BaMg2Si2O7 (space group Cmcm) by DFT (r2SCAN) => crystal density 3.49 g/cm^3, decomposition energy (negative if stable) 11 meV atom⁻¹, E_coh 6.03 eV atom⁻¹
NaCaLuF6 (space group No. 44) by DFT (r2SCAN) => crystal density 5.02 g/cm^3, decomposition energy (negative if stable) 23 meV atom⁻¹, E_coh 5.45 eV atom⁻¹